Within ωB97X-D3(BJ), the gas-phase formation of MoF5I and SiH2FI from MoF6 and SiH2I2 via ligand exchange is found to have an activation entropy at 298 K and 1 bar relative to the separated reactants on the singlet surface of -174.2 J/(mol K) and a zero-point energy correction to the activation enthalpy from separated reactants (singlet pathway) of 5.0 kJ mol⁻¹.
ligand exchange between TaI5 and SiH3N(CH3)2 to give Ta(N(CH3)2)I4 and SiH3I in the gas phase was studied in ωB97X-D3(BJ), where its activation entropy at 298 K and 1 bar relative to the separated reactants on the singlet surface equals -211.8 J/(mol K) and its zero-point energy correction to the activation enthalpy from separated reactants (singlet pathway) equals 8.8 kJ mol⁻¹.
the gas-phase reaction Ru(chd)(CO)2 + Si(OH)3(Si(OH)3) → Ru(Si(OH)3)2(chd)(CO)2 (second reactant: a molecular model of an oxygen vacancy, which is an Si-Si bond; surface modeled: silica; chd: 1,3-cyclohexadiene) was studied in ωB97X-D3(BJ), where its activation entropy at 298 K and 1 bar relative to the separated reactants on the singlet surface equals -213.0 J/(mol K) and its zero-point energy correction to the activation enthalpy from separated reactants (singlet pathway) equals 4.8 kJ mol⁻¹.
Within ωB97X-D3(BJ), the gas-phase oxidative addition Ru(tmm)(CO)2 + CH3CH2I → Ru(C2H5)(tmm)I(CO)2 (tmm: trimethylenemethane) is found to have an activation entropy at 298 K and 1 bar relative to the separated reactants on the singlet surface of -182.5 J/(mol K) and a zero-point energy correction to the activation enthalpy from separated reactants (singlet pathway) of 0.9 kJ mol⁻¹.
Within ωB97X-D3(BJ), SiCl(CH3)3 + SiH4 → CH3SiCl(CH3)SiH3 + CH4 (silylation, gas phase) is found to have an activation entropy at 298 K and 1 bar relative to the separated reactants on the singlet surface of -137.2 J/(mol K) and a zero-point energy correction to the activation enthalpy from separated reactants (singlet pathway) of 2.9 kJ mol⁻¹.
the gas-phase reaction Si(CH3)2(N(CH3)2)2 + Si(OH)2(OSiH3)2 → Si(CH3)2(N(CH3)2)(OSi(OH)(OSiH3)2) + HN(CH3)2 (second reactant: a molecular model of a geminal silanol; surface modeled: silica) was studied in ωB97X-D3(BJ), where its activation entropy at 298 K and 1 bar relative to the separated reactants on the singlet surface equals -238.1 J/(mol K) and its zero-point energy correction to the activation enthalpy from separated reactants (singlet pathway) equals 16.8 kJ mol⁻¹.
the gas-phase reaction Hf(CH3O)(MeCp)2(CH3) + HOSiH2OSiH2OH → Hf(OSiH2OSiH2OH)(CH3O)(MeCp)2 + CH4 (second reactant: a molecular model of a pair of neighbouring silanols; surface modeled: silica) was studied in ωB97X-D3(BJ), where its activation entropy at 298 K and 1 bar relative to the separated reactants on the singlet surface equals -246.8 J/(mol K) and its zero-point energy correction to the activation enthalpy from separated reactants (singlet pathway) equals 5.5 kJ mol⁻¹.
Within ωB97X-D3(BJ), the gas-phase reaction CH3CH2OH + Si(OH)(OSiH3)3 → H2O + Si(OSiH3)3(OCH2CH3) (second reactant: a molecular model of a lone silanol; surface modeled: silica) is found to have an activation entropy at 298 K and 1 bar relative to the separated reactants on the singlet surface of -229.2 J/(mol K) and a zero-point energy correction to the activation enthalpy from separated reactants (singlet pathway) of 2.6 kJ mol⁻¹.
Within ωB97X-D3(BJ), the gas-phase reaction NH3 + cyclo[OSiH2OSiH2OSiH2OSiH2] → NH2SiH2OSiH2OSiH2OSiH2OH (second reactant: a molecular model of a siloxane ring of four Si; surface modeled: silica) is found to have an activation entropy at 298 K and 1 bar relative to the separated reactants on the singlet surface of -161.6 J/(mol K) and a zero-point energy correction to the activation enthalpy from separated reactants (singlet pathway) of 7.6 kJ mol⁻¹.